{"formula": "Σ7 (41-50) twin boundary in WC-type WC", "xc": "GGA-PBEsol", "remark": "not checked against measurements", "grain boundary energy [J/m^2]": 3.254}
{"formula": "m-zirconium(IV) oxide", "case": "F_i defect, charge -1, atom: O with 3 Zr at 2.07 to 2.14 Å, 1 F at 2.28 Å and 2 O at 2.48 to 2.65 Å, 2.3 Å from the defect", "xc": "r²SCAN", "ground-state Bader charge of O [e]": -1.27, "O Bader charge variation ΔQ with respect to the perfect lattice [e]": 0.03}
{"formula": "amorphous multicomponent oxide with In, Ga and Zn cations in a mole ratio of 2:1:1", "case": "H atom (neighbours Ga at 1.62 Å (which has 3 O), Zn at 1.99 Å (4 O); nearest O at 2.55 and 2.68 Å) at an O vacancy holding one H (charge +1; as H on metal; the missing O was bonded to 2 Ga and 1 Zn; nearest metals Ga at 1.8 Å, Zn at 1.9 Å, Ga at 2.6 Å, Ga at 2.7 Å and Ga at 3.7 Å)", "xc": "LAK on r²SCAN geometries", "remark": "such values missed their lab check, which had only other elements; a learned potential made the glass", "²H NMR quadrupolar coupling parameter C_Q [MHz]": 0.059, "quadrupolar asymmetry": 0.27}
{"formula": "B19 MoRh", "sg": "Pmma", "case": "r²SCAN meta-GGA geometry, axes labelled c, a, b from longest to shortest", "xc": "HSE06", "remark": "the lattice has imaginary phonons at 295 K in one or more functionals", "areal ballistic conductance for transport normal to the (111) plane [×10¹⁵ S/m²]": 1.26}
{"formula": "surface reaction HBr(ads) → Br(ads) + H(ads) on Mo(110)", "xc": "rev-vdW-DF2", "remark": "not checked against measurements", "surface reaction energy ΔE, each adsorbate in its own cell [eV]": -2.56}
{"formula": "CsCl-type CaTl", "sg": "Pm-3m", "case": "r2SCAN structure", "xc": "HSE06 + Boltzmann transport with a constant mean free path", "remark": "not checked against measurements", "orbital magnetoresistance with the field perpendicular to the current (three-axis average, field × mean free path = 100 T nm) [%]": 1.6, "orbital magnetoresistance with the field perpendicular to the current (three-axis average, field × mean free path = 1000 T nm) [%]": 30, "ordinary (orbital) longitudinal magnetoresistance averaged over three axes at a field–mean-free-path product of 100 T nm [%]": 0.38, "ordinary (orbital) longitudinal magnetoresistance averaged over three axes at a field–mean-free-path product of 1000 T nm [%]": 5.1}
{"formula": "insertion channel of the gas-phase SiH2 + MoCl4 reaction leading to Mo(SiH2Cl)Cl3", "xc": "PW6B95-D3(BJ)//ωB97X-D3(BJ)", "remark": "the same calculation in ωB97M-V missed its lab check on transition metals' reaction enthalpies", "ΔH of reaction at 298 K [kJ/mol]": -242.3}
{"formula": "orthorhombic copper germanium selenide", "sg": "Imm2", "case": "after r2SCAN structural relaxation, unit cell with a < c < b", "xc": "r²SCAN+SOC + Boltzmann transport with a constant mean free path", "remark": "not checked against measurements; it has a gap, or nearly one, in some functional, so may be no metal", "orbital magnetoresistance with the field perpendicular to the current (three-axis average, field × mean free path = 100 T nm) [%]": 2.3, "orbital magnetoresistance with the field perpendicular to the current (three-axis average, field × mean free path = 1000 T nm) [%]": 93, "ordinary (orbital) longitudinal magnetoresistance averaged over three axes at a field–mean-free-path product of 100 T nm [%]": 0.64, "ordinary (orbital) longitudinal magnetoresistance averaged over three axes at a field–mean-free-path product of 1000 T nm [%]": 9.8}
{"formula": "gaseous TiCp(OH)", "case": "name: (cyclopentadienyl)(hydroxo)titanium", "xc": "B2GP-PLYP-D3(BJ)//ωB97X-D3(BJ)", "remark": "not checked against measurements", "vertical ionization energy [eV]": 6.15, "adiabatic IE [eV]": 6.06}
{"formula": "bixbyite In2O3", "sg": "Ia-3", "case": "Pt on In's site, S6-symmetric In site, charge +1", "xc": "HSE06", "on-site force constant of Pt along the softest direction [eV/Å²]": 35.6, "intermediate principal on-site spring constant k_mid of platinum [eV/Å²]": 45.4, "Pt self-force constant along the stiffest principal axis [eV/Å²]": 45.4}
{"formula": "Li2PtGa", "sg": "F-43m", "xc": "TASK", "remark": "not checked against measurements", "total Fermi surface area, summed over both spins [Å⁻²]": 35.1, "average carrier speed at the Fermi level [×10⁵ m/s]": 10.7, "g(E_F), electronic density of states per atom at the Fermi level [states/(eV atom)]": 0.305}
{"formula": "vacancy-compensated Si-doped zinc-blende GaN (Si on 18.8% and vacancies on 6.25% of cation sites)", "case": "stress-free, Ga36Si9N48 SQS supercell, one configuration", "xc": "r²SCAN", "remark": "the same calculation in HSE06 missed its lab check", "calculated energy gap (counting any defect levels) [eV]": 1.59}
{"formula": "gaseous ZnCl2(OH2)", "case": "name: aquadichlorozinc", "xc": "binary-encounter-Bethe (BEB) theory on Hartree-Fock orbitals with an ωB97M-V threshold", "remark": "not checked against measurements", "total cross section for ionization by electron impact at 100 eV [Å²]": 11.0, "total cross section for ionization by electron impact at 200 eV [Å²]": 9.02, "total cross section for ionization by electron impact at 500 eV [Å²]": 5.58, "total cross section for ionization by electron impact at 1000 eV [Å²]": 3.50}
{"formula": "elemental iron", "sg": "Im-3m", "case": "tensile loading in the [111] direction, uniaxial stress state", "xc": "GGA-PBEsol", "ρv² of the slowest elastic wave at 15% elongation [GPa]": 26.5, "ρv² of the slowest elastic wave at 22.5% elongation [GPa]": 3.1}
{"formula": "Cp adsorbed on Al/Ni-terminated NiAl(110) precovered with 6.4 Al(CH3) per nm²", "case": "A = 0.94 nm²", "xc": "r²SCAN+rVV10//rev-vdW-DF2", "remark": "the same calculation in rev-vdW-DF2 missed its lab check on clean surfaces", "reaction energy of formation from gaseous CH4 and gaseous H2 [eV]": 7.81}
{"formula": "amorphous InGaZnO4", "case": "O atom (bonded to 2 In, 1 Ga and 1 Zn; 3.06 Å from the defect) at an O vacancy (charge +2; the missing O was bonded to 1 In, 1 Ga and 1 Zn; nearest metals In at 2.2 Å, Ga at 2.4 Å, Zn at 2.7 Å, Zn at 2.8 Å and In at 3.2 Å)", "xc": "r²SCAN", "remark": "such values missed their lab check; a learned potential made the glass", "oxygen-17 quadrupolar coupling C_Q [MHz]": 3.27, "quadrupolar asymmetry": 0.62}
{"formula": "monoclinic hafnium(IV) oxide", "sg": "P21/c", "case": "Au_i defect, total magnetic moment 0 μB for q = +3 and 1 μB for q = +2", "xc": "DD-r²SCAN", "remark": "one charge is never the lowest (negative U); such barriers missed their lab check, and real ones can be far lower", "Marcus electron-capture barrier, q = +3 [eV]": 1.26}
{"formula": "amorphous In-Ga-Zn oxide (In:Ga:Zn = 1:3:6)", "case": "Ga atom (bonded to 4 O; 2.92 Å from the defect) at an O vacancy (charge 0; the missing O was bonded to 1 Ga and 2 Zn; nearest metals Ga at 1.5 Å, Zn at 1.6 Å, Zn at 2.6 Å, Ga at 2.9 Å and Zn at 3.7 Å)", "xc": "r²SCAN", "remark": "such values missed their lab check; a learned potential made the glass; includes a lasting rearrangement of the glass", "C_Q (e²qQ/h) of ⁷¹Ga [MHz]": 14.5, "quadrupolar asymmetry": 0.41}
{"formula": "gaseous Ru(CO)4(CNMe)⁺", "case": "doublet, cation of: tetracarbonyl(methyl isocyanide)ruthenium", "xc": "ωB97X-D3(BJ)", "E_ZPE [eV]": 2.232}
{"formula": "dimerized (100) face of Si0.5Ge0.5 (2×1 reconstruction, every dimer atom singly H-terminated)", "case": "tetrakis(dimethylamido)hafnium adsorbed, supercell area of 1.22 nm²", "xc": "HSE06-D3(BJ)//r²SCAN+rVV10", "remark": "not checked against measurements; one random arrangement of the alloy", "non-dissociative adsorption energy (negative if bound) [eV]": -0.83}
{"formula": "the reaction SiHCl* → SiH* + Cl* on Si-terminated NiSi2(111)", "xc": "r²SCAN+rVV10//rev-vdW-DF2", "remark": "the same calculation in rev-vdW-DF2 missed its lab check", "E_a from the adsorbed reactant [eV]": 0.29}
{"formula": "4H-SiC", "sg": "P63mc", "case": "Sn on C's site, 4H polytype, hexagonal (h) C site, charge +2, no free-carrier scattering, 1e20 defects/cm³", "xc": "PBEsol (partly with r²SCAN force constants) + T-matrix and Boltzmann transport", "remark": "the same calculation in r2SCAN missed its lab check on dopants that give free carriers; the defect's scattering is probably a little low; rough, as its electronic state depends on the k-points; the force constants are rough; sensitive to a small gap between the defect's levels", "κ_lat perpendicular to c at 300 K [W/mK]": 96.8, "lattice thermal conductivity along the c axis at 300 K [W/mK]": 96.7}
{"formula": "amorphous multicomponent oxide with In, Ga and Zn cations in a mole ratio of 3:1:2", "case": "O atom (bonded to 3 In and 1 Zn at 1.93 to 2.21 Å), quenched structure 3, no defects", "xc": "HSE06 on r²SCAN geometries", "remark": "such values missed their lab check; a learned potential made the glass", "oxygen-17 quadrupolar coupling C_Q [MHz]": 2.73}
{"formula": "gaseous AlH(AsH3)", "case": "name: (arsine)hydridoaluminium", "xc": "ωB97X-D3(BJ)", "remark": "the neutral has a lower form", "distance between the central Al atom and a coordinating H atom [Å]": 1.673, "Al-As internuclear distance [Å]": 2.798, "As–Al–H valence angle [°]": 72}
{"formula": "the reaction CH2NH2* → CH2* + NH2* on Ru/Si-terminated CsCl-type RuSi(110)", "xc": "harmonic transition-state theory on RPBE//rev-vdW-DF2", "remark": "the barrier may be too low, as DFT didn't follow the whole path", "log10 of the rate constant of the forward reaction in s⁻¹ at 200 °C": 2.3, "log10 of the rate constant of the forward reaction in s⁻¹ at 300 °C": 4.3, "log10 of the rate constant of the forward reaction in s⁻¹ at 400 °C": 5.8, "log10 k_b (s⁻¹ per site, unit coverages) at 300 °C": 7.8}
{"formula": "the gas-phase ion-pair formation e⁻ + SiMe3(iPr) → SiMe3⁻ + iPr⁺ + e⁻", "xc": "B2GP-PLYP-D3(BJ)//ωB97X-D3(BJ)", "remark": "not checked against measurements", "0 K thermochemical threshold energy [eV]": 10.10}
{"formula": "interstitial La in amorphous WN", "case": "optimized from starting points in the largest free-volume pockets, avg. over sites", "xc": "r²SCAN", "remark": "this method missed its lab check; a learned potential made the glass; a lower path may be missing; other atoms move most in some hops; some hops end in hardly any well; single hops understate the barrier to diffusion", "lowest single-hop migration barrier [eV]": 3.04, "solution energy at the transition state of the lowest-barrier hop (bulk La reference) [eV]": 1.56}
{"formula": "LuNi2Si2", "sg": "I4/mmm", "xc": "r²SCAN", "remark": "not checked against measurements", "areal ballistic conductance for transport normal to the (001) plane [×10¹⁵ S/m²]": 0.881, "areal ballistic conductance for transport normal to the (100) plane [×10¹⁵ S/m²]": 0.702, "areal ballistic conductance for transport normal to the (110) plane [×10¹⁵ S/m²]": 0.667, "areal ballistic conductance for transport normal to the (101) plane [×10¹⁵ S/m²]": 0.746, "areal ballistic conductance for transport normal to the (111) plane [×10¹⁵ S/m²]": 0.696, "ballistic conductance per area, mean over all planes [×10¹⁵ S/m²]": 0.773}
{"formula": "In-Zn-O in the amorphous phase (In:Zn at. ratio 1:2)", "case": "O atom (bonded to 1 In and 3 Zn at 1.91 to 2.09 Å), quenched structure 1, no defects", "xc": "r²SCAN", "remark": "such values missed their lab check; a learned potential made the glass", "oxygen-17 quadrupolar coupling C_Q [MHz]": 1.85, "quadrupolar asymmetry": 0.52}
{"formula": "single Co atom on suspended graphene with a one-ring pore (six C atoms removed) and O substituted at its 6 rim sites", "xc": "RPBE on r²SCAN+rVV10 geometries", "remark": "the same calculation in r2SCAN+rVV10 missed its lab check", "E_ads at the most favorable site, referenced to the isolated atom, positive for binding [eV]": 0.50, "relative energy of the permeation transition state (reference: isolated atom) [eV]": 0.58, "energy of the lowest-energy site referenced to the adatom on the pristine sheet [eV]": -0.36, "energy of the penetration transition state referenced to the adatom on the pristine sheet [eV]": 0.72}
{"formula": "aqueous conversion of [Ni(NH3)4(H2O)2]²⁺ (octahedral, triplet) to [Ni(NH3)4]²⁺ (square planar, singlet)", "case": "equation balanced using liquid H2O", "xc": "r²SCAN-D4/SMD//B3LYP-D4 with no outer waters", "remark": "not checked against measurements", "standard ΔG at 25 °C [kJ/mol]": 40.4}
{"formula": "wurtzite-type AlN with lanthanum substituted on 16.7% of the cation sites", "case": "(0001) film, +3% biaxial strain, one Al40La8N48 SQS", "xc": "LDA", "remark": "not checked against measurements", "ε_⊥^S (static, E ⊥ c)": 12.34, "static dielectric constant parallel to c at constant strain, ε_∥^S": 14.38}